Computed values

LDA predicts that Al2 Bi1 La1 O6 (R32, #155) (remark: doubtful: it includes the strain energy of another functional's geometry) has a formation enthalpy of -3.14 eV/atom. PBEsol gives ZnSnO3 (Cm) (remark: doubtful: it includes the strain energy of another functional's geometry) a formation enthalpy of -1.40 eV/atom.